[HSE06 hybrid DFT] PdNiSn4 (P4/mmm), (101) surface, 14.6 Å film: density of states within about 0.2 eV of the Fermi level = 0.350 states/eV per atom